First-principles data

Task: estimate the r²SCAN+rVV10 result for the reaction O-H* + HfCp(OMe)3 → O-Hf(C5H5)(OMe)2* + MeOH (HfCp(OMe)3 = (cyclopentadienyl)trimethoxohafnium) at a full inhibitor layer of acetic acid (bound by AcOH + OH* → C2H3O2* + H2O; 6.7 per nm²), less one molecule per cell, on amorphous HfO2 with 6.7 OH per nm² (1.19 nm² cell) (remark: not checked against measurements; a spectator ligand has slipped on or left its metal; one patch of a glass that a learned potential made; other bonds change too).
Answer: energy change of reaction from isolated reactants to adsorbed products -0.75 eV